First-principles data

According to r2SCAN, neutral Mn_{Co} in MnFe₄Co (P3m1) (54-atom cell, chemical potentials of the pure elements) has a ΔEf of -0.2 eV.
At the mBEEF level, A15 Mo₃Al shows a mean density of states in a window of roughly ±0.4 eV centred on EF of 0.427 states/eV per atom.
According to PET-MAD-S 1.6 (machine-learned potential), Zr₆PdSe₂ (P-62m) has a bulk modulus B0 of 128 GPa.
At the HISS level, Mg substituting for Ru in RuB (P-6m2) (1 in 18) shows a mean density of states in a window of roughly ±0.4 eV centred on EF of 0.165 states/eV per atom.